r2SCAN+rVV10 predicts that SbAs2P in Pm has an E_exf of 29.0 meV/Å², an energy of exfoliation of 163 meV atom⁻¹ and a vacuum level shift ΔE_vac across the layer of 0.47 eV.
r2SCAN+rVV10 gives the (010) face of SnSrS2 in P21/c (top layer SrSnS, then S) a scalar surface stress ½ Tr f (positive if tensile) of 0.4 N/m.
r2SCAN gives a nearest-neighbor Zn(Ga)–Mg(Ga) pair in α-GaN a transition level ε(0/-) measured from the VBM of 0.16 eV and a transition level ε(-/2-) measured from the VBM of 0.72 eV.
r2SCAN+rVV10 gives the (001) face of Sb4P6Se18 in P21/c (top layer Se, then Se, from the bulk band edges) a VBM depth below vacuum of 5.82 eV.